DFT results

the gas-phase dissociative electron attachment e⁻ + CH3CF2CH3 → CH3CF2CH2 + H⁻, parent molecule: 2,2-difluoropropane
functional: CCSD(T)//ωB97X-D3(BJ)
remark: not checked against measurements
0 K thermochemical limit for the reaction: 3.73 eV

SiCl2I adsorbed on Si-terminated tetragonal MoSi2(112)
functional: rev-vdW-DF2
remark: some starts fell apart, so it may be short-lived
shortest Si_ads–Si_surf distance: 2.34 angstrom
d_max(Cl-Si) within the adsorbate: 2.08 angstrom
Si-I bond length of the adsorbed species: 2.48 angstrom

C2H4 adsorbed on a freestanding graphene sheet, molecular adsorption, coverage 0.77 nm⁻²
functional: r2SCAN+rVV10
net QTAIM charge of the adsorbate: 0.01 e
change in work function on adsorption (ΔΦ): 0.02 eV

α-quartz silicon(IV) oxide (#154), Mg(Si), total magnetization (μB): 1 for q = +1, 0 for q = 0
functional: HISS
remark: it has rearranged away from the named sites; the same atoms are lower as another defect; the carrier changes its orbital on the way; from an extrapolated curve; such barriers missed their lab check, and real ones can be far lower
classical hole capture barrier at charge 0 from the configuration coordinate diagram: 0.01 eV

boron impurity at the CSL Σ7 (21-30)[0001] symmetric tilt boundary in close-packed hexagonal ruthenium, solute concentration at the boundary of 1 atom/0.61 nm²
functional: DFT (r2SCAN)
remark: only its sign was checked against measurements; the host has moments that may be an artifact
Rice-Wang strengthening energy per solute atom (positive = strengthening, negative = embrittling), solute in its most stable site on either fracture surface: 0.13 eV
areal change in separation energy caused by the solute, for the most favorable site on either fracture surface: 0.03 J m⁻²

β-phase ZrF4(-111), reaction Zr(CH3)3* + F* + Al(CH3)3(g) → Zr(CH3)4* + AlF(CH3)2(g) at a top Zr atom (originally bonded to 6 F), cell area 1.80 nm²
functional: r2SCAN+rVV10
remark: not checked against measurements
ligand-uptake reaction energy: 1.70 eV

the aqueous cleavage of the Si-N bond of Si(OH)3-NH2 (a cluster model of silicon nitride) by acid hydrolysis with H3O⁺, 2 further explicit waters, etchant at 1 mol/L, associative path
functional: ωB97M-V/C-PCM//B3LYP-D4
remark: this method missed its lab check; ωB97M-V's Si-N barriers are far below those from measured etch rates
ΔG‡(25 °C, largest rise from reactants or any earlier minimum): 35.6 kJ mol⁻¹
log10 of the Eyring rate constant per bond (s⁻¹) at 25 °C and 1 M etchant: 6.6

isolated neutral Na–I atom pair, pair energy minus the sum of the isolated-atom energies, lowest state found
functional: scalar-relativistic ωB97M-V
remark: not checked against measurements
energy relative to the separated atoms at R = 1.1 Å: 65.32 eV
energy relative to the separated atoms at R = 1.2 Å: 43.70 eV
energy relative to the separated atoms at R = 1.3 Å: 29.93 eV
energy relative to the separated atoms at R = 1.4 Å: 20.71 eV
energy relative to the separated atoms at R = 1.5 Å: 14.22 eV
energy relative to the separated atoms at R = 1.6 Å: 9.446 eV

ruthenium monosilicide (#221), C trapped at a vacancy of Si, C coordination: 1 Si + 4 Ru
functional: DFT (r2SCAN)
q_Bader(C): -1.35 e
carbon atomic volume V from Bader partitioning: 10.1 Å3

gas-phase electron-impact dissociative ionization Cr(PF3)3 + e⁻ → PF3⁺ + Cr(PF3)2 + 2e⁻
functional: PBE0-D3(BJ)//ωB97X-D3(BJ)
remark: not checked against measurements; a ground state's spin is unsure
0 K thermochemical limit for the reaction: 12.35 eV

β-Si3N4(0001) surface with 6.0 NH2 and 6.0 NH groups per nm², surface N atom (bonded to 3 Si; 1.2 Å below the surface's top heavy atom; one of 3 alike)
functional: r2SCAN on r2SCAN+rVV10 geometries
ground-state q_Bader(N): -2.31 e
final-state partial charge on N from Bader analysis, including the charge of the core hole: -1.72 e

Cp ligand loss from Al(N(CH3)2)2(Cp)* to give Al(N(CH3)2)2* and adsorbed Cp on the Al/Co-terminated (110) surface of CoAl
functional: optB88-vdW//rev-vdW-DF2
remark: the same calculation in rev-vdW-DF2 missed its lab check
ETS − E(gas-phase reactant): -2.78 eV

CH3CH2CH2C* → CH3CH2CHC* + H* on the Si-terminated Mo3Si(110) surface
functional: harmonic transition-state theory on RPBE//rev-vdW-DF2
log10 of the forward rate constant in s⁻¹ at 200 °C: 7.3
log10 of the forward rate constant in s⁻¹ at 300 °C: 8.2
log10 of the forward rate constant in s⁻¹ at 400 °C: 8.9
log10(k_rev/s⁻¹) at 300 °C, per site at unit coverages: 11.1

gaseous TaS2, name: tantalum disulfide
functional: ωB97M-V//ωB97X-D3(BJ)
remark: spin-contaminated
E(anion, optimized) − E(anion, neutral geometry): -0.15 eV

bare TiN(100) surface, reaction Hf(NEtMe)4 → Hf(NEtMe)3* + NEtMe* (dissociative adsorption), surface supercell of 1.16 nm²
functional: r2SCAN+rVV10
remark: crowded by its periodic images
Bader charge on the reacting Hf atom in the transition state: 2.23 e
Bader charge on the reacting N atom in the transition state: -1.20 e

monoclinic gallium sesquioxide, As interstitial migration, path: the lowest for long-range travel along one line, charge +3
functional: DFT (PBEsol)
remark: not checked against measurements
Em: 0.57 eV

freestanding (101)-oriented Hf0.5Zr0.5O2 thin film 8 cation layers thick, cut from the ferroelectric orthorhombic Pca2_1 phase, [001] polar axis, Hf and Zr on alternating atomic planes, H2O adsorbed on both surfaces at 1 per 37 Å² each
functional: r2SCAN+rVV10
remark: not checked against measurements; it may have no barrier to the lower form; sensitive to the arrangement of H; only metastable; the k-mesh can miss a band edge
ionization energy at the positive polar face: 5.26 eV
ionisation energy I of the surface with negative bound charge: 7.16 eV
E_vac − E_CBM at the positive polar face: 1.90 eV
EA (negative polar face): 3.80 eV
theoretical E_gap (counting any surface states): 3.35 eV

amorphous Al2O3 with 7.2 OH per nm², MoCl5 adsorbed on a full inhibitor layer of pyrrole (bound by pyrrole + OH* → C4H4N* + H2O; 2.7 per nm²), 1.11 nm² cell
functional: transition-state theory on HSE06-D3(BJ)//r2SCAN+rVV10
remark: not checked against measurements; one patch of a glass that a learned potential made; the slab has a lower form; with estimated vibrations
Ea(molecular desorption, 400 °C) in the Arrhenius rate law: 1.62 eV
log10 of the molecular desorption rate constant in s⁻¹ at 250 °C: 3.8
log10 of the molecular desorption rate constant in s⁻¹ at 400 °C: 7.3
log10 of the molecular desorption rate constant in s⁻¹ at 550 °C: 9.5

C2H6 adsorbed on Si0.5Ge0.5(100), with OH on each dimer's Si and H on its Ge, on alternate sides of the row, coverage 0.82 per nm², intact
functional: ωB97M-V//r2SCAN+rVV10
remark: not checked against measurements; one random arrangement of the alloy
electronic adsorption energy ΔE_ads, exothermic negative: -0.25 eV

gaseous SnF2Cl, name: chlorodifluorotin
functional: B2GP-PLYP-D3(BJ)//ωB97X-D3(BJ)
remark: not checked against measurements
vertical ionization energy: 10.54 eV
IP_ad: 9.54 eV
vertical EA: 3.46 eV
adiabatic electron affinity EA_ad: 4.17 eV
vertical electron detachment energy of the anion: 4.63 eV

rock-salt GaN co-doped with 8.33 at.% Mg and 8.33 at.% Zr (cation basis), zero external stress, random alloy modelled by one Ga40Mg4Zr4N48 SQS
functional: r2SCAN+rVV10
remark: not checked against measurements
a lattice parameter: 4.263 angstrom

bare Si(100), with buckled dimers (p(2×2)), F atom (bonded to Si of the surface; one of 2 alike) of reacted F2 (split into 2 × F (on Si)), coverage 0.85 per nm²
functional: r2SCAN+rVV10
remark: other products may be lower
bond length between adsorbate F and surface Si: 1.61 angstrom
vertical distance above the highest heavy atom of the adsorbate-free surface: 1.2 angstrom

amorphous InGaZnO4, O atom (bonded to 2 Ga and 1 Zn; 3.30 Å from the defect) at an O vacancy holding one H (charge +1; as H on metal; the missing O was bonded to 1 In and 2 Zn; nearest metals Zn at 2.0 Å, In at 2.1 Å, Zn at 2.3 Å, Ga at 2.8 Å and Ga at 3.0 Å)
functional: HSE06 on r2SCAN geometries
remark: such values missed their lab check; a learned potential made the glass
¹⁷O quadrupolar coupling constant C_Q: 6.30 MHz

a Si dangling bond (backed by two N and one O) near the interface of Si2N2O on Si(001), 3.4 Å into the amorphous Si2N2O from interface 2, total charge 0, reaction: Si• + H2O → Si-OH + H
functional: HISS
remark: one path at one site in one model; the bonds that change differ from those named; the released atom ends up bonded, not free; not checked against measurements
transition-state energy relative to the isolated neutral dangling bond and gas-phase H2O: 1.55 eV

a-InGaZnO (In:Ga:Zn = 4:1:1), O atom (bonded to 3 In and 1 Ga; 3.19 Å from the defect) at interstitial H (charge -1; as H on metal; nearest metals In at 1.7 Å, In at 2.1 Å, In at 3.1 Å, Ga at 3.2 Å and Ga at 3.4 Å)
functional: DFT (r2SCAN)
remark: such values missed their lab check; a learned potential made the glass; usually not the lowest form at this charge; the sign means little, as η is near 1
¹⁷O quadrupolar coupling constant C_Q: -3.40 MHz
EFG tensor asymmetry: 0.92

molybdenum (#229), interstitial Cl at the 1/2⟨111⟩ 71° mixed dislocation, b = 1/2⟨111⟩, ξ ∥ ⟨111⟩, (110) glide plane, defect repeated periodically every 8.1 Å along the line
functional: DFT (PBEsol)
remark: the same calculation in r2SCAN missed its lab check in other metals
defect–dislocation interaction energy, with attraction counted as positive: 4.84 eV

gas-phase reaction BiBr3 → BiBr2 + Br
functional: a collision-limit estimate on PBE0-D3(BJ)
remark: not checked against measurements
log10 of an upper bound on the high-pressure rate constant in s⁻¹ at 200 °C: -10.4
log10 of an upper bound on the high-pressure rate constant in s⁻¹ at 300 °C: -5.6
log10 of an upper bound on the high-pressure rate constant in s⁻¹ at 400 °C: -2.2

Si2N2O (Cmc21), interstitial H, charge -1, atom: Si with 1 H at 1.52 Å, 1 O at 1.66 Å and 3 N at 1.77 to 1.98 Å, 1.5 Å from the defect
functional: HSE06 ΔSCF on r2SCAN geometries
remark: such values missed their lab check; the frozen core may make Si's shifts 10 to 20% too large
change in silicon 2p binding energy from its perfect-crystal value: -1.60 eV

gas-phase dissociation AlMe(tBu) → Al(tBu) + CH3
functional: ωB97M-V//ωB97X-D3(BJ)
remark: not checked against measurements
0 K bond dissociation energy: 1.81 eV

the gas-phase reaction NbI5 → NbI4 + I
functional: a collision-limit estimate on CCSD(T)//PBE0-D3(BJ)
remark: not checked against measurements
log10 of an upper bound on the high-pressure rate constant in s⁻¹ at 200 °C: 2.5
log10 of an upper bound on the high-pressure rate constant in s⁻¹ at 300 °C: 5.0
log10 of an upper bound on the high-pressure rate constant in s⁻¹ at 400 °C: 6.8

O3 adsorbed on GaN(0001), with NH2 on three in four of the top Ga atoms and NH3 on the rest, coverage 0.95 per nm², reacted: split into O (on N) and O2 (unbound), 1 O-O bond opened
functional: rev-vdW-DF2//r2SCAN+rVV10
remark: not checked against measurements; the slab has an unscreened polarization field; other products may be lower
adsorption energy with surface reaction, referenced to the gas-phase molecule (exothermic negative): -1.59 eV

gas-phase reaction ZnCl(OEt) → ZnHCl + MeCHO
functional: r2SCAN-D4//PBE0-D3(BJ)
remark: not checked against measurements
ΔH(298 K) of reaction: 82.5 kJ mol⁻¹